DFT results

When Hf3Zn (space group Pm-3m) is calculated with r²SCAN, the unscreened plasma energy of free electrons is 3.34 eV, the lowest plasmon is 14.93 eV, the plasmonic quality −ε1/ε2 at 633 nm is 0.32, the sunlight absorbed by an opaque piece is 37 %, the daylight through a 10 nm film is 21 % and the mean interband ε2 from 800 to 2500 nm is 46.